Computed values

| formula | symmetry | system | functional | remark | result |
|---|---|---|---|---|---|
| cobalt–silver neutral-atom pair in isolation | - | lowest electronic state found, head-on collision, by centre-of-mass energy | scalar-relativistic MP2 | not checked against measurements; less sure, as one determinant describes the pair poorly | r_min at 30 eV 1.325 Å; r_min at 100 eV 1.059 Å |
| antipolar orthorhombic (Pbca) ZrO2 with Y on 3.12% of the cation sites, Ga on 3.12% of the cation sites and compensating vacancies on 1.56% of the O sites | - | stress-free, one quasi-random Zr30YGaO63 cell | r2SCAN+rVV10 | - | crystal volume per cation-sublattice site 33.73 Å³ |
| In-Ga-Zn oxide (amorphous, 2:3:1 metal atomic ratio) | - | O atom (bonded to 2 In and 2 Ga; to 1 In, 1 Ga and 1 Zn without the defect; 2.94 Å from the defect) at an O vacancy holding one H (charge -1; as H on metal; the missing O was bonded to 2 In, 1 Ga and 1 Zn; nearest metals In at 1.5 Å, In at 1.8 Å, In at 2.6 Å, In at 2.8 Å and Ga at 3.4 Å) | r2SCAN meta-GGA | not checked against measurements; a learned potential made the glass; metals trap two of the electrons, and in HSE06 such forms are almost never as stable as charge +1; without the cell's charged background, about 0.2 eV higher per unit of positive charge; with the core hole its sign may differ | O 1s binding energy shift in the initial-state approximation, relative to the O mean in the pristine film -0.28 eV; initial-state O 1s core-level binding energy shift relative to the same atom in the defect-free structure 0.18 eV |
| gaseous POCl2 | - | name: dichlorooxophosphorus | binary-encounter-Bethe (BEB) theory on Hartree-Fock orbitals with an ωB97M-V threshold | not checked against measurements | electron collisional ionisation rate coefficient in a Maxwellian plasma with kT_e = 2 eV 1.1e-16 m³/s; electron collisional ionisation rate coefficient in a Maxwellian plasma with kT_e = 3 eV 1.2e-15 m³/s; electron collisional ionisation rate coefficient in a Maxwellian plasma with kT_e = 5 eV 9.4e-15 m³/s; electron collisional ionisation rate coefficient in a Maxwellian plasma with kT_e = 10 eV 5.7e-14 m³/s |
| a 4-atom Ir cluster on α-cristobalite SiO2(101) with 2.4 OSiMe3 and 2.4 OH per nm² | - | lowest form found, unreacted with the surface | HSE06+D3(BJ)//r2SCAN+rVV10 | the same calculation in r2SCAN+rVV10 missed its lab check; may include a change of the surface itself; an atom lies within the surface; rests on an intact structure that is metastable against reacting with the surface; the flat form isn't level | energy gain per atom on clustering of isolated adatoms (positive if clustering is favorable) 1.82 eV; cohesive energy per atom of the adsorbed cluster, including its bonding to the surface, vs. free atoms (positive = bound) 3.48 eV; splitting energy into 2-atom + 2-atom adsorbed clusters 3.87 eV |
| tBuNH2 adsorbed on hydroxylated anatase TiO2(001), with 4.7 terminal OH per nm² | - | coverage 0.78 per nm², intact | r2SCAN+rVV10 | the real surface's reconstruction is left out; at best metastable, as a reacted form is lower in r2SCAN+rVV10 | shortest N-Ti bond length between adsorbate and surface 2.25 Å; largest change in carbon-nitrogen bond length on adsorption 0.028 Å |
| tetragonal ZrO₂:Ce (P42/nmc, Ce at 12.5% of cations) | - | clamped to the polar phase's (001) plane at -2% biaxial strain, in its own lowest orientation, one quasi-random Zr28Ce4O64 cell | DFT (PBEsol) | not checked against measurements | shortest cell edge in the pseudocubic setting 5.000 Å; intermediate pseudocubic lattice constant 5.184 Å; longest cell edge in the pseudocubic setting 5.219 Å |
| In-Ga-Zn oxide (amorphous, 1:4:1 metal atomic ratio) | - | Ga atom (bonded to 4 O; 2.62 Å from the defect) at an O vacancy (charge +2; the missing O was bonded to 1 In and 2 Ga; nearest metals Ga at 2.6 Å, In at 2.7 Å, Ga at 3.1 Å, Ga at 3.3 Å and Zn at 3.4 Å) | HSE06 on r2SCAN geometries | such values missed their lab check; a learned potential made the glass; includes a lasting rearrangement of the glass | nuclear quadrupole coupling constant C_Q of ⁷¹Ga 18.9 MHz |
| amorphous Al₂O₃ with 7.2×10¹⁴ OH/cm² | - | reaction Hacac → acac* + H* (by O-H scission; Hacac = acetylacetone (enol)), 1.11 nm² cell | r2SCAN+rVV10 | not checked against measurements; one patch of a glass that a learned potential made; the slab has a lower form | reaction energy from the separated reactants to the adsorbed products, with the surface annealed -1.11 eV |
| gaseous WCpH | - | name: (cyclopentadienyl)hydridotungsten | B2GP-PLYP-D3(BJ)//ωB97X-D3(BJ) | the singlet is spin-contaminated, so the true gap is probably about twice this | E_el(S = 0) − E_el(S = 1) 0.11 eV |
| GaF₃(01-12) (5-fold-coordinated site) | - | top Ga atom (originally bonded to 5 F) carrying 3 hfac (the surface has 3 F fewer), 2.01 nm² cell | r2SCAN+rVV10 | a state may be metastable; crowded by its periodic images | Bader partial charge on the gallium atom 2.24 e; overall QTAIM (Bader) charge of the ligands -2.09 e; outward displacement of the Ga atom 1.55 Å; minimum Ga-surface bond length 1.88 Å; remaining back-bond count of the Ga atom to the surface 3 |
| gaseous LaH(OMe)2⁻ | - | doublet, anion of: hydridodimethoxolanthanum | ωB97X-D3(BJ) | - | ZPE 2.298 eV |
| unmodified (-111) face of monoclinic-phase HfO₂ | - | top Hf atom (originally bonded to 6 O) carrying 2 SCH3 (the surface has 2 H on its O atoms), 1.31 nm² cell | r2SCAN+rVV10 | - | Bader partial charge on the hafnium atom 2.62 e; overall QTAIM (Bader) charge of the ligands -1.21 e; outward displacement of the Hf atom 0.05 Å; minimum Hf-surface bond length 2.08 Å; remaining back-bond count of the Hf atom to the surface 5 |
| H/Si(110) surface, H-covered everywhere but the reaction site | - | reaction CH3* + H* → CH4(g) (recombinative desorption) at two bonded surface atoms (Ge-CH3 and Ge-H), 1.25 nm² cell | transition-state theory on rev-vdW-DF2//r2SCAN+rVV10 | r2SCAN+rVV10 missed its lab check on barriers | log10(k/s⁻¹) from the start of the reaction path at 400 °C -3.7; log10(k/s⁻¹) from the start of the reaction path at 600 °C 0.3; log10(k/s⁻¹) from the start of the reaction path at 800 °C 2.9; log10(k/s⁻¹) from the start of the reaction path at 1000 °C 4.6 |
| a-InGaZnO₄ (cooling rate 270 K/ps) | - | In atom (bonded to 5 O and 1 H; to 6 O without the defect; 1.93 Å from the defect) at an O vacancy holding one H (charge -1; as H on metal; the missing O was bonded to 1 In, 1 Ga and 1 Zn; nearest metals Zn at 1.6 Å, In at 2.0 Å, Ga at 2.5 Å, Zn at 3.1 Å and Zn at 3.5 Å) | HSE06 on r2SCAN geometries | such values missed their lab check, which had only other elements; a learned potential made the glass; it may ionize in a larger cell; metals trap two of the electrons, and in HSE06 such forms are almost never as stable as charge +1; includes a lasting rearrangement of the glass | QCC C_Q for In-115 200 MHz |
| hexagonal Sc-Pd-Sn compound ScPdSn | P-62c | r2SCAN structure | r2SCAN with spin–orbit coupling + Boltzmann transport with a constant mean free path | not checked against measurements | Δρ_⊥/ρ_0 (orbital, averaged over three axes, Bλ = 100 T·nm) 2.9 %; Δρ_⊥/ρ_0 (orbital, averaged over three axes, Bλ = 1000 T·nm) 68 %; longitudinal orbital magnetoresistance Δρ/ρ at Bℓ = 100 T nm, averaged over three axes 0.87 %; longitudinal orbital magnetoresistance Δρ/ρ at Bℓ = 1000 T nm, averaged over three axes 16 % |